compound & symmetry & case & functional & remark & result & measured \\
\hline
PbMn$_4$Ge & #129 & - & r²SCAN & - & magnetic moment per atom 0.1 μ_B/atom & - \\
BOF & Pca21 & - & r²SCAN & - & rigidity modulus 36 GPa; Young's modulus (Y) 81 GPa & - \\
Ta2Fe3AlSb & Pnma & - & r²SCAN & - & E$_f$ -0.1 eV per atom & - \\
Mg3ZnO4 & C2/m & - & an optimally tuned hybrid (PBE-based, with a spin-orbit correction) & - & excess of the minimum direct energy gap over E$_g$ as predicted by the optimally tuned hybrid 0.00 eV & - \\
Ca2RuNbO6 & P21/c & - & r²SCAN & - & theoretical density 5.22 g cm⁻³; E$_{compound}$ − E$_{competing}$ phases 24 meV atom⁻¹; cohesive energy 6.08 eV per atom & - \\
(NH4)3KSn4F12 & R3 & (02-21) surface & r²SCAN & perhaps lowered by a distortion & γ$_{surf}$ 0.1 J m-2 & - \\
C40 TaSi$_2$ (11$\bar{2}$0) & - & - & r²SCAN & - & E$_{vac}$ − E$_F$ 4.3 eV & TaSi2 (P6222): work function = 4.71 eV (298 K) \\
GaRh$_2$Mg (10$\bar{1}$1) & #194 & - & r²SCAN & - & E$_{vac}$ − E$_F$ 4.1 eV & - \\
Cs2SiSe3 & C2/m & - & r2SCAN+rVV10 & - & theoretical density 4.06 g cm⁻³; E$_{compound}$ − E$_{competing}$ phases -34 meV atom⁻¹; cohesive energy 3.60 eV per atom & - \\
V$_9$N$_4$ & #166 & - & r²SCAN & - & theoretical density 6.17 g cm⁻³; E$_{compound}$ − E$_{competing}$ phases 19 meV atom⁻¹; cohesive energy 5.70 eV per atom; Fermi-level density of states 0.60 per eV per atom & - \\
Lu$_2$OF$_4$ & #84 & - & r²SCAN & - & theoretical density 7.89 g cm⁻³; E$_{compound}$ − E$_{competing}$ phases 145 meV atom⁻¹; cohesive energy 6.30 eV per atom & - \\
BiPd$_6$Mg$_5$ (001) & #123 & - & r²SCAN & on (001), S next to Bi and Pd, H to Pd & E$_{ads}$(dissociated H$_2$S, adjacent fragments, r2SCAN) -0.32 eV & - \\
Zn$_2$SiSe$_4$ (112) & #82 & - & r2SCAN+rVV10 & - & γ$_{surf}$ 0.7 J m-2 & - \\
V$_3$TlO$_9$ & #15 & - & r²SCAN & - & theoretical density 3.69 g cm⁻³; E$_{compound}$ − E$_{competing}$ phases 10 meV atom⁻¹; cohesive energy 5.36 eV per atom & - \\
Zr$_4$BN & #12 & - & r²SCAN & - & magnetic moment per atom 0.0 μ_B/atom & - \\
Ni$_2$Mg$_3$CaH$_8$ & #15 & - & r²SCAN & - & theoretical density 2.76 g cm⁻³; E$_{compound}$ − E$_{competing}$ phases 37 meV atom⁻¹; cohesive energy 2.86 eV per atom & - \\
AgBa$_3$TeO$_6$Cl (001) & #11 & - & r²SCAN & - & γ$_{surf}$ 0.1 J m-2 & - \\
BaLa2O4 & R3m & - & HSE06 & - & calculated VBM–CBM gap 4.5 eV & - \\
TiO$_2$ & #59 & - & r2SCAN+rVV10 & - & K$_0$ 87 GPa & TiO2 (rutile, P42/mnm): bulk modulus = 211 GPa \\
InZr$_4$N & #10 & - & r²SCAN & - & theoretical density 6.98 g cm⁻³; E$_{compound}$ − E$_{competing}$ phases 89 meV atom⁻¹; cohesive energy 5.79 eV per atom; Fermi-level density of states 0.56 per eV per atom & - \\
Zn7Ga14Ge10N32 & Pm & - & r²SCAN & - & mean atomic volume 11 Å^3/atom & - \\
La3CuO & Cmcm & (130) surface & r²SCAN & - & E$_{vac}$ − E$_F$ 2.6 eV & - \\
Cd$_3$SiO$_5$ (110) & #132 & - & r²SCAN & - & ionization potential 5.1 eV & - \\
BaGdO2F & Imma & - & HSE06 & - & calculated smallest valence-to-conduction band separation at the same k-point 5.16 eV & - \\